gaseous Hf(NH2)2(NMe2), name: diamido(dimethylamido)hafnium / binary-encounter-Bethe (BEB) theory on Hartree-Fock orbitals with an ωB97M-V threshold (remark: not checked against measurements; Hartree-Fock's electronic state may differ from DFT's) / peak total electron-impact ionisation cross-section 18.0 Å² / position of the maximum in the electron ionisation cross-section 72 eV
bare (111) face of platinum, inhibitor layer of trimethoxy(propyl)silane (bound by Si(nPr)(OMe)3 → SiC6H15O3* + ½ H2), 1.67 nm² cell / RPBE//r2SCAN+rVV10 (remark: r2SCAN+rVV10 missed its lab check on layers' densities and losses) / areal density at saturation (limit: no sites left, or further molecules bound more than 0.5 eV less strongly than the first) 1.2 molecules per nm²